Calculated properties

## MnNi₅Li₂O₈ (Immm), element: Li
r2SCAN+U results
average binding energy per Li atom: 3.63 eV
mean deinsertion voltage from the starting composition to the Li-free host: 3.63 V
volume expansion on Li insertion, relative to the empty host: 1.5 %
decomposition energy after full lithium extraction (negative if stable): 24 meV/atom
largest linear strain after removal of all lithium: 2.5 %

## VCuLi₂O₄ (Pmn2₁), element: Li
r2SCAN+U results
average binding energy per Li atom: 3.85 eV
mean deinsertion voltage from the starting composition to the Li-free host: 3.85 V
volume expansion on Li insertion, relative to the empty host: -8.9 %
decomposition energy after full lithium extraction (negative if stable): 134 meV/atom

## Li₂VPO₄F₂ (Pna2₁), element: Li
r2SCAN+U results
average binding energy per Li atom: 4.27 eV
mean deinsertion voltage from the starting composition to the Li-free host: 4.27 V
volume expansion on Li insertion, relative to the empty host: 3.1 %
decomposition energy after full lithium extraction (negative if stable): 87 meV/atom
energy per unit mass of cathode active material vs. Li: 1158 Wh/kg

## TiMn₃Co₂Zn₄Li₂O₁₆ (P2₁), element: Li
r2SCAN+U results
average binding energy per Li atom: 4.77 eV
mean deinsertion voltage from the starting composition to the Li-free host: 4.77 V
volume expansion on Li insertion, relative to the empty host: 0.4 %
decomposition energy after full lithium extraction (negative if stable): 72 meV/atom
largest linear strain after removal of all lithium: 0.5 %

## NiLi₂P₄O₁₂ (Pnma), element: Li
HSE06 results
average binding energy per Li atom: 5.94 eV
mean deinsertion voltage from the starting composition to the Li-free host: 5.94 V
volume expansion on Li insertion, relative to the empty host: 2.6 %
decomposition energy after full lithium extraction (negative if stable): 167 meV/atom
computed bandgap after full lithium extraction: 2.10 eV

## Mn₂₀Li₇O₄₀ (Cm), element: Li
r2SCAN+U results
average binding energy per Li atom: 4.30 eV
mean deinsertion voltage from the starting composition to the Li-free host: 4.30 V
volume expansion on Li insertion, relative to the empty host: 5.2 %
decomposition energy after full lithium extraction (negative if stable): 119 meV/atom